r2SCAN run on Hf2S (space group P-3m1) finished: highest phonon energy ħω_max = 43 meV
r2SCAN run on BaMg2Ge2 (space group No. 139) finished: highest phonon energy ħω_max = 34 meV
PBEsol on HSE06 bands run on 4H-SiC (space group P63mc), electrons (remark: The power factor isn't converged with the carriers' mesh of wavevectors) finished: highest phonon energy ħω_max = 121 meV
r2SCAN run on B2 YIn (space group Pm-3m) finished: highest phonon energy ħω_max = 23 meV
r2SCAN run on YCuIn (space group No. 189) finished: highest phonon energy ħω_max = 24 meV
r2SCAN run on Sr4Rh (space group No. 64) finished: highest phonon energy ħω_max = 18 meV
r2SCAN run on ThCu2Si2 (space group I4/mmm) finished: highest phonon energy ħω_max = 51 meV
r2SCAN run on Pd4Se (space group P-421c) finished: highest phonon energy ħω_max = 27 meV
r2SCAN run on Ni2TiIn (space group No. 225) finished: highest phonon energy ħω_max = 31 meV
r2SCAN run on CuTi4S8 (space group No. 216) finished: highest phonon energy ħω_max = 50 meV
r2SCAN run on Hf2V3Ni (space group No. 166) finished: highest phonon energy ħω_max = 38 meV
PBEsol + SOC run on YPt2B2C (space group No. 139) finished: highest phonon energy ħω_max = 170 meV